Within GGA-PBEsol, a $\mathrm{Na_{Ca}}$ center (next to 5 Ca, 8 Mg and 1 Sc) in Ca$_3$Mg$_4$Sc [P4/mmm, No. 123] (substitution level 1/12) is found to have a ΔE$_{sub}$ of 0.6 eV. Within r2SCAN+rVV10, Mn substituting for Ni in PtNiCu2 [I4/mmm] (1 in 8) (remark: doubtful: it includes the strain energy of another functional's geometry) is found to have a ΔE$_{sub}$ of -1.3 eV. Within vdW-DF, a $\mathrm{Al_{Sn}}$ center in La$_6$Sn$_2$NO [Fm-3m, No. 225] (substitution level 1/8) (remark: doubtful: it includes the strain energy of another functional's geometry) is found to have a ΔE$_{sub}$ of 0.9 eV. Within SCAN+rVV10, a $\mathrm{S_{Se}}$ center (site 1 of 2) in a sheet of ReSeTe (substitution level 1/12) (remark: doubtful: it includes the strain energy of another functional's geometry) is found to have a ΔE$_{sub}$ of -0.4 eV. A $\mathrm{Ca_{Tl}}$ center (next to 3 S) in Tl$_3$SCl [C2/m, No. 12] (substitution level 1/18) was studied in r2SCAN+rVV10+SOC, where its ΔE$_{sub}$ equals -2.3 eV. Within vdW-DF-cx, S substituting for Se (3-fold site) in LaZr4Se8 [R-3m] (1 in 16) (remark: doubtful: it includes the strain energy of another functional's geometry) is found to have a ΔE$_{sub}$ of -0.6 eV. Within PET-OMat-S (machine-learned potential), a $\mathrm{Rh_{Pt}}$ center in Sr$_2$PtH$_4$ [I4/mmm, No. 139] (substitution level 1/5) is found to have a ΔE$_{sub}$ of 1.8 eV. Within r²SCAN, a $\mathrm{Pb_{Nb}}$ center in layered lithium niobite (substitution level 1/8) is found to have a ΔE$_{sub}$ of 7.9 eV. Within HSE, a $\mathrm{Cd_{Al}}$ center in Ti$_3$AlB$_4$ [Pmmm, No. 47] (substitution level 1/4) is found to have a ΔE$_{sub}$ of 1.0 eV. A $\mathrm{I_{Se}}$ center in NaCl-type stannous selenide (substitution level 1/16) was studied in HSE (remark: doubtful: it includes the strain energy of another functional's geometry), where its ΔE$_{sub}$ equals 0.8 eV. A $\mathrm{W_{Zr}}$ center in Sr$_2$ZrAlO$_6$ [Fm-3m, No. 225] (substitution level 1/4) was studied in GGA-PBEsol, where its ΔE$_{sub}$ equals -1.1 eV. A $\mathrm{Pb_{Ti}}$ center in C54 titanium disilicide [Fddd, No. 70] (substitution level 1/12) was studied in r²SCAN, where its ΔE$_{sub}$ equals 6.1 eV. A $\mathrm{Sn_{In}}$ center in Mg$_4$Pt$_2$InAl [P-6m2, No. 187] (substitution level 1/4) was studied in r2SCAN+SOC, where its ΔE$_{sub}$ equals -0.2 eV. A $\mathrm{Sc_{Ta}}$ center in TaFeAs [Pnma, No. 62] (substitution level 1/8) was studied in PET-OMat-S (machine-learned potential), where its ΔE$_{sub}$ equals -1.4 eV. Mg substituting for Zn (11-fold site) in LaPt4Zn6 [P-6m2] (1 in 18) was studied in r²SCAN, where its ΔE$_{sub}$ equals -0.4 eV. A $\mathrm{P_{O}}$ center (site 6 of 7) in PbZr$_3$O$_7$ [P2$_1$/m, No. 11] (substitution level 1/28) was studied in LDA (remark: doubtful: it includes the strain energy of another functional's geometry), where its ΔE$_{sub}$ equals 8.6 eV. Within SOGGA11, a $\mathrm{Sb_{As}}$ center (site 3 of 4) in In$_2$Al$_5$P$_3$As$_4$ [R3m, No. 160] (substitution level 1/12) (remark: doubtful: it includes the strain energy of another functional's geometry) is found to have a ΔE$_{sub}$ of 0.9 eV. A $\mathrm{Ca_{Sr}}$ center (8-fold site) in Sr$_3$Sn$_2$O$_7$ [Cmcm, No. 63] (substitution level 1/6) was studied in r2SCAN+rVV10, where its ΔE$_{sub}$ equals 0.1 eV. Within r²SCAN, a $\mathrm{Ca_{Na}}$ center in NaCrF$_6$ [Fm-3m, No. 225] (substitution level 1/4) (remark: doubtful: the run may have ended in a false, metastable or unconverged electronic or spin state) is found to have a ΔE$_{sub}$ of -5.9 eV. Within PET-OMat-S (machine-learned potential), a $\mathrm{Cd_{Y}}$ center in YB$_4$ (yttrium tetraboride) [P4/mbm, No. 127] (substitution level 1/8) is found to have a ΔE$_{sub}$ of 4.7 eV. Within MACE-MPA-0 (machine-learned potential), a $\mathrm{Pb_{Ag}}$ center in AgHg$_2$AlS$_4$ [I-42m, No. 121] (substitution level 1/5) is found to have a ΔE$_{sub}$ of 0.2 eV. A vanadium-on-niobium substitution (next to 12 Cr, 3 Nb and 1 W) in Nb$_3$WCr$_8$ [P3m1, No. 156] (substitution level 1/9) was studied in OFR2 (remark: doubtful: it includes the strain energy of another functional's geometry), where its ΔE$_{sub}$ equals 0.3 eV. A $\mathrm{Ge_{O}}$ center (2-fold site) in VMoO$_5$ (vanadyl molybdate) [P4/n, No. 85] (substitution level 1/20) was studied in r²SCAN (remark: doubtful: it includes the strain energy of another functional's geometry), where its ΔE$_{sub}$ equals 4.4 eV. Within HSE, a $\mathrm{S_{Sb}}$ center (site 4 of 6) in In$_5$AlSb$_6$ [P3m1, No. 156] (substitution level 1/18) (remark: doubtful: it includes the strain energy of another functional's geometry) is found to have a ΔE$_{sub}$ of 0.6 eV. A $\mathrm{Si_{Sb}}$ center (site 1 of 3) in In$_2$Ga$_3$AlSb$_6$ [P-4m2, No. 115] (substitution level 1/12) was studied in HSE (remark: doubtful: it includes the strain energy of another functional's geometry), where its ΔE$_{sub}$ equals 1.4 eV. Within r2SCAN+D3(BJ)-ATM, a $\mathrm{Bi_{Zr}}$ center in ZrS (zirconium monosulfide) [I4$_1$md, No. 109] (substitution level 1/18) is found to have a ΔE$_{sub}$ of 4.9 eV. Within rVV10, a $\mathrm{In_{Sn}}$ center in SnGeS$_2$Se$_2$ [P2$_1$/m, No. 11] (substitution level 1/4) is found to have a ΔE$_{sub}$ of 0.3 eV. A $\mathrm{Pt_{Cu}}$ center in chalcostibite copper antimony disulphide (substitution level 1/8) was studied in r²SCAN, where its ΔE$_{sub}$ equals 1.1 eV. A $\mathrm{Al_{Ge}}$ center in ZnInGeN$_3$ [P2$_1$, No. 4] (substitution level 1/6) was studied in r²SCAN, where its ΔE$_{sub}$ equals -0.8 eV. Sr substituting for In in AgInSe2 [R-3m] (1 in 7) was studied in HSE (remark: doubtful: it includes the strain energy of another functional's geometry), where its ΔE$_{sub}$ equals -2.4 eV. Within r²SCAN, a $\mathrm{Si_{Al}}$ center in H$_6$AlO$_4$I [C2/c, No. 15] (substitution level 1/4) is found to have a ΔE$_{sub}$ of 5.1 eV. A $\mathrm{Se_{Te}}$ center in MgPd$_5$Te [P4/mmm, No. 123] (substitution level 1/4) was studied in SevenNet-l3i5 (machine-learned potential), where its ΔE$_{sub}$ equals 0.3 eV.